First-principles data

Formula & Space group & System & Theory & Remark & Result \\
\hline
ZrC & Fm-3m & dissolved Os, rich limits set by the pure elements or spontaneous vacancies, ignoring other compounds & optB86b-vdW on r2SCAN geometries & not checked against measurements & equilibrium interstitial diffusion activation energy Q in the Zr-rich limit, measured from its lowest-energy site 5.82 eV; equilibrium interstitial diffusion activation energy Q in the C-rich limit, measured from its lowest-energy site 7.01 eV \\
HfZrO4 & Pc & La on Zr's site next to a vacancy of O, on the O site with 1 Hf + 2 Zr neighbours at a mean 2.11 Å, net spin 0 μB at charge +1 and 1 μB at charge 0 & HSE06 hybrid DFT & the host also self-traps holes; such energies were too low in their lab check & vertical emission energy for radiative capture of a hole by the defect in charge state 0 2.84 eV; optical ionization energy (vertical) for hole detrapping from charge +1 5.07 eV \\
amorphous ternary oxide containing indium and zinc in a mole ratio of 1 to 5 & - & O atom (bonded to 1 In and 3 Zn; 2.77 Å from the defect) at interstitial H (charge +1; as a hydroxyl; nearest metals Zn at 2.3 Å, Zn at 2.4 Å, Zn at 2.5 Å, Zn at 2.6 Å and Zn at 3.1 Å) & LAK on r2SCAN geometries & such values missed their lab check; a learned potential made the glass & ¹⁷O QCC (C_Q) 1.86 MHz \\
bixbyite Sc$_2$O$_3$ & - & complex of N incorporated on the O sublattice and Mg incorporated on the Sc sublattice, charge 0, C1 symmetry, local vibrational mode: the only one & PBEsol at r2SCAN's lattice & its lab check passed, but had no case like this & mode frequency (harmonic) 770 cm^-1 \\
Al-doped polar orthorhombic Hf$_{0.75}$Zr$_{0.25}$O$_2$ (Pca2₁) with Al on 6.25% of cation sites and charge-compensating vacancies on 1.56% of O sites & - & cell and ions relaxed to zero stress, single Hf$_{23}$Zr$_7$Al$_2$O$_{63}$ SQS cell, single-domain state, 1 along the long axis, 3 along P measured from the fluorite phase & r2SCAN+rVV10 & - & clamped-ion piezoelectric constant e33 0.55 C/m2; internal-strain term of e33 -1.98 C/m2; elastic stiffness coefficient C33, clamped-ion contribution 454 GPa \\
fluorinated wurtzite ZnO(10-10), with 11.9 F per nm² & - & ligand transfer F* + Al(CH3)3 → CH3* + AlF(CH3)2, which hands CH3 to a top Zn atom (originally bonded to 4 F and 1 O; already with 1 CH3 in place of as many F; already 4.5 Å from its original site), 1.34 nm² cell & rev-vdW-DF2//r2SCAN+rVV10 & not checked against measurements; the surface is metastable, as it has a lower form & most strongly bound state energy found, relative to the isolated reactants -2.10 eV; reaction energy from the most stable bound state found to the separated products 1.63 eV \\
reaction AlH3(N(CH3)3)* → AlH3* + N(CH3)3* on Al/Co-terminated CoAl(110) precovered with 17.6 Co per nm² & - & 0.91 nm² of surface per periodic cell & harmonic transition-state theory on optB88-vdW//rev-vdW-DF2 & the same calculation in rev-vdW-DF2 missed its lab check on clean surfaces' barriers; the barrier may be far too high, as the path may not begin at the reactant's lowest pose; the path may rise further; only an estimate, as no saddle converged; may be too fast, as any rise to the separated fragments isn't counted; further bonds break past the saddle & log10 of the reaction probability per incident gas molecule at 300 °C -7.4 \\
amorphous Ga-Zn oxide (Ga:Zn = 1:5) & - & O atom (bonded to 4 Zn; 3.51 Å from the defect) at an O vacancy (charge 0; the missing O was bonded to 4 Zn; nearest metals Zn at 1.5 Å, Zn at 1.5 Å, Zn at 1.9 Å, Zn at 2.4 Å and Zn at 3.4 Å) & r2SCAN meta-GGA & such values missed their lab check; a learned potential made the glass & ¹⁷O QCC (C_Q) 3.13 MHz; η$_Q$ 0.12 \\
a-InGaZnO (In:Ga:Zn = 2:1:1) & - & Ga atom (with a share of the trapped electrons; neighbours O at 1.85, 1.87 and 1.90 Å; nearest metal In at 2.80 Å; 1.52 Å from the defect) at an O vacancy with one H 2.1 Å away (charge -1; as H on metal; the missing O was bonded to 2 In and 1 Ga; the metals nearest to the vacant site are Ga at 1.5 Å, In at 1.7 Å, In at 2.3 Å, Ga at 3.8 Å and In at 3.9 Å) & r2SCAN ΔSCF & not checked against measurements; a learned potential made the glass; metals trap two of the electrons, and in HSE06 such forms are almost never as stable as charge +1; without the cell's charged background, about 0.2 eV higher per unit of positive charge & Ga 2p binding energy relative to the average for gallium in the defect-free film -0.29 eV \\
BAs & F-43m & under [110] uniaxial compressive stress & DFT (PBEsol) & - & compressive load per unit instantaneous area at 0.8% axial shortening 2.50 GPa; compressive load per unit instantaneous area at 2% axial shortening 6.53 GPa; compressive load per unit instantaneous area at 4% axial shortening 13.8 GPa; compressive load per unit instantaneous area at 6% axial shortening 22.0 GPa; compressive load per unit instantaneous area at 8% axial shortening 31.1 GPa; compressive load per unit instantaneous area at 10% axial shortening 40.7 GPa \\
S substituting for O near the interface of amorphous HfO$_2$ on single-layer MoS$_2$ & - & distance to interface 2 = 1.4 Å, in a-HfO$_2$, Hf coordination number 3 & r2SCAN+rVV10 & one site in one model; includes a wider rearrangement of the stack; the same calculation in HSE06 missed its lab check & effective correlation energy U_eff at charge state +1 -1.53 eV \\
the reaction HCHO* → HCO* + H* on Ru(0001) precovered with 2.5 acac per nm² & - & 1.59 nm² cell, acac: acetylacetonate & harmonic transition-state theory on r2SCAN+rVV10//rev-vdW-DF2 & the same calculation in rev-vdW-DF2 missed its lab check on clean surfaces' barriers & log10 of the forward rate constant in s⁻¹ at 200 °C 9.5; log10 of the forward rate constant in s⁻¹ at 300 °C 10.2; log10 of the forward rate constant in s⁻¹ at 400 °C 10.7 \\
isolated Pt adatom at the A step of stepped Hf(0001) (square microfacet) & - & - & transition-state theory on RPBE with PBEsol's prefactor & the same calculation in r2SCAN+rVV10 missed its lab check on barriers; the slab's magnetism may be an artefact & terrace hopping rate per path at 25 °C 210000 s⁻¹; terrace hopping rate per path at 100 °C 5.4e+06 s⁻¹; terrace hopping rate per path at 250 °C 2.2e+08 s⁻¹; terrace hopping rate per path at 400 °C 1.7e+09 s⁻¹ \\
a-InGaZnO (In:Ga:Zn = 5:1:3) & - & O atom (bonded to 1 Ga and 3 Zn; 2.84 Å from the defect) at an O vacancy (charge +2; the missing O was bonded to 2 In and 2 Zn; nearest metals In at 2.1 Å, Zn at 2.4 Å, In at 2.5 Å, Zn at 2.7 Å and Zn at 2.9 Å) & r2SCAN meta-GGA & not checked against measurements; a learned potential made the glass; includes a lasting rearrangement of the glass; without the cell's charged background, about 0.2 eV higher per unit of positive charge; with the core hole its sign may differ & initial-state O 1s core-level shift (CLS) from the mean O binding energy in the defect-free film -0.22 eV; initial-state chemical shift of the O 1s XPS binding energy from the same atom's defect-free value -0.23 eV \\
gas-phase dissociative ionization e⁻ + MnCp(CO)(OH2) → MnCp(OH2) + CO⁺ + 2 e⁻ & - & - & ωB97M-V//ωB97X-D3(BJ) & not checked against measurements; a ground state's spin is unsure & reaction threshold energy from thermochemistry at 0 K 14.96 eV \\
gaseous TeH(NHtBu)⁻ & - & doublet, in loosely held pieces, anion of: (tert-butylamido)hydridotellurium & ωB97X-D3(BJ) & - & ZPE correction 3.830 eV \\
La-doped polar orthorhombic ZrO$_2$ (Pca2₁) with La on 6.25% of cation sites and charge-compensating vacancies on 1.56% of O sites & - & on a (111) polar-phase template at -1% epitaxial strain, in its own energetically favored orientation, one Zr$_{30}$La$_2$O$_{63}$ quasirandom configuration & DFT-LDA & not checked against measurements & ΔE vs. polar Pca21 film 0.0 meV per formula unit \\
C-type Y$_2$O$_3$ & - & vanadium incorporated on the Y sublattice, Y site, CN = 6 (O), d$_{avg}$ = 2.28 Å, M = 1 μB (q = +1), 2 μB (q = 0) & DD-r2SCAN & such values missed their lab check & structural relaxation energy of the q = +1 state from the atomic positions of the q = 0 state 1.25 eV; S (q = +1, from the q = 0 geometry) 20; ħΩ (charge +1, +1/0 configuration coordinate) 58 meV; structural relaxation energy of the q = 0 state from the atomic positions of the q = +1 state 1.31 eV; S (q = 0, from the q = +1 geometry) 24; ħΩ (charge 0, +1/0 configuration coordinate) 52 meV \\
amorphous ternary oxide containing indium and gallium in a mole ratio of 1 to 1 & - & O atom (bonded to 2 In and 1 Ga; 2.91 Å from the defect) at an O vacancy holding two H (charge +2; as one H on metal and a hydroxyl; the missing O was bonded to 2 In and 1 Ga; nearest metals Ga at 1.8 Å, In at 2.3 Å, In at 2.9 Å, In at 3.7 Å and Ga at 3.7 Å) & HSE06 on r2SCAN geometries & such values missed their lab check; a learned potential made the glass & ¹⁷O QCC (C_Q) 5.24 MHz \\
initially bare Si(100), with buckled dimers (p(2×2)), after adsorbing 13.5 F per nm² & - & reaction 1/2 F2(g) → F(surface), 1.18 nm² cell & RPBE//r2SCAN+rVV10 & r2SCAN+rVV10 missed its lab check on metals; a rebuilt layer, which a real surface needn't reach & average ΔE of reaction over the coverage range from zero to the present coverage -4.05 eV; average reaction energy from 10.2 per nm² to this coverage -3.80 eV \\
gas-phase dissociation GaMe2(dmae)⁺ → GaMe2 + dmae⁺ (rearranged) & - & dmae: 2-dimethylaminoethoxo & ωB97M-V//ωB97X-D3(BJ) & not checked against measurements & fragmentation energy at 0 K 1.42 eV \\
wurtzite-type AlN with magnesium substituted on 8.33% and silicon on 8.33% of the cation sites & - & (0001) film, +1% biaxial strain, one Al$_{40}$Mg$_4$Si$_4$N$_{48}$ SQS, lowest-barrier unconstrained switching path found, 48 f.u. & r2SCAN+rVV10 & - & transition-state cell volume normalised by the number of cation sites 21.44 Å^3; transition-state c/a ratio 1.599; calculated bandgap energy (at the transition state) 3.7 eV \\
4H-SiC & P6$_3$mc & complex of an interstitial H atom and vanadium incorporated on the Si sublattice, 4H polytype, charge +2, on the Si site with 4 C at 1.88 to 1.89 Å, atom: V with 4 C at 1.89 to 2.06 Å, 1 H at 1.93 Å and 3 Si at 2.52 Å, part of the defect & PBEsol ΔSCF on r2SCAN geometries & such values missed their lab check, which had only other elements; less sure, as charge may have moved towards the hole & core-level V 2p binding-energy shift relative to vanadium (V, not a vacancy) on Si's site at charge +1 0.36 eV \\
p(2×1)-O/W(110) (0.5 ML, threefold hollow) & - & F atom (in F5Mo; bonded to Mo; F-Mo 1.85 Å; one of 2 alike) of reacted MoF6 (split into F5Mo (on O and W) and F (on W)), adsorption density 0.88 nm⁻² & r2SCAN ΔSCF on r2SCAN+rVV10 geometries & its lab check passed, but had no case like this; other products may be lower & BE(F 1s) relative to the Fermi edge with single-line experimental calibration 683.68 eV \\